formula & space group & system & theory & remark & volume [Å³/atom] \\
\hline
Mn$_4$Fe$_2$GeSi & #115 & biaxially strained by -2.4% in the (001) plane & GGA-PBEsol & doubtful & 11 \\
Ti$_4$CdSiC$_2$ & #187 & - & r²SCAN & - & 14 \\